Calculated properties

r²SCAN gives MnNiIrGa intermetallic (I-4m2, #119) a Mn 3d projected DOS at the Fermi level (states/eV per Mn atom) of 0.10, a Ni 3d projected DOS at the Fermi level (states/eV per Ni atom) of 0.28, an Ir 5d projected DOS at the Fermi level (states/eV per Ir atom) of 0.22, a Ga 4s projected DOS at the Fermi level (states/eV per Ga atom) of 0.005 and a Ga 4p projected DOS at the Fermi level (states/eV per Ga atom) of 0.11.

r²SCAN predicts that Y2IrPdC (P4/mmm) has a zz component of the Y electric-field-gradient tensor in its principal axis system of -13.8 ×10²¹ V/m², a η of the EFG at Y of 0.52, a zz component of the Pd electric-field-gradient tensor in its principal axis system of 2.71 ×10²¹ V/m², a η of the EFG at Pd of 0.00, a Pd quadrupolar coupling magnitude of 43.3 MHz and a highest ν_NQR(Pd) of 13.0 MHz.

r2SCAN+rVV10 gives tellurium disulfide (P-3m1, #164) a Bader volume averaged over Te sites of 19.7 Å³ and a Bader volume averaged over S sites of 27.0 Å³.

r2SCAN shifted to the HSE06 gap predicts that Sm2Sn2O7 (Fd-3m) (remark: 4f levels left out) has a RI (long-wavelength limit) of 1.96, an ion-clamped dielectric constant of 3.85, a real part of the complex refractive index at 589 nm of 1.99, an Abbe value of 41, an optical absorption edge at 1 μm⁻¹ (direct transitions only) of 5.08 eV and a calculated absorption onset relative to the band gap of 0.57 eV.